Computed values

crystal  symmetry  case  method  remark  overall reaction energy per atom removed [eV]
a-AlF3  -  reaction Al* + 3 F* + 2 Hhfac(g) → Al vacancy + AlF(hfac)2(g) + 2 HF(g) at a top Al atom (originally bonded to 5 F), 1.39 nm² cell  ωB97M-V//r²SCAN+rVV10  r2SCAN+rVV10 missed its lab check on which materials etch; one site of one small amorphous model  3.12
amorphous HfO2 with 6.7 F per nm²  -  reaction Hf* + 4 F* + 4 HCOOH(g) → Hf vacancy + Hf(HCOO)4(g) + 4 HF(g) at a top Hf atom (originally bonded to 5 F and 1 O), 1.19 nm² cell  HSE06-D3(BJ)//r²SCAN+rVV10  r2SCAN+rVV10 missed its lab check on which materials etch; one patch of a glass that a learned potential made; the surface is metastable, as it has a lower form  4.71
fluorinated α-Al2O3(0001), with 15.3 F per nm²  -  reaction Al* + 3 F* + HI(g) → Al vacancy + AlF2I(g) + HF(g) at a top Al atom (originally bonded to 3 O and 3 F), 1.37 nm² cell  RPBE//r²SCAN+rVV10  r2SCAN+rVV10 missed its lab check on which materials etch  2.72
bulk NiCl2  R-3m  etch reaction NiCl2(s) + H2(g) → NiHCl(g) + HCl(g)  HSE06-D3(BJ)//r²SCAN+rVV10  only r2SCAN+rVV10 has a lab check's verdict  4.00
bulk ZrF4  C2/c  etch reaction ZrF4(s) + 2 NH3(g) → ZrF4(NH3)2(g)  ωB97M-V//r²SCAN+rVV10  only r2SCAN+rVV10 has a lab check's verdict  0.72
GaF3(01-12) + 1 GaF3 unit  -  reaction Ga* + 3 F* + 2 Al(CH3)3(g) → GaF(CH3)2(g) + 2 AlF(CH3)2(g) at the added Ga atom (originally bonded to 6 F), 2.01 nm² cell  r²SCAN+rVV10  this method missed its lab check on which materials etch  0.28
LiF (100) surface  -  reaction Li* + F* + Al(CH3)3(g) → Li vacancy + Li(CH3)(g) + AlF(CH3)2(g) at a top Li atom (originally bonded to 5 F), 1.18 nm² cell  r²SCAN+rVV10  this method missed its lab check on which materials etch  4.66
wurtzite-type ZnO(10-10), clean surface  -  reaction Zn* + 2 HCl(g) + pyridine(g) → Zn vacancy holding 2 H + ZnCl2(py)(g) (py = pyridine) at a top Zn atom (originally bonded to 3 O), 1.34 nm² cell  ωB97M-V//r²SCAN+rVV10  not checked against measurements  -2.38